First-principles data

- LiGaGeSeS3 in P1: r²SCAN+D3(BJ)-ATM mean electronic relative permittivity 5.081, long-wavelength refractive index (mean over directions) 2.254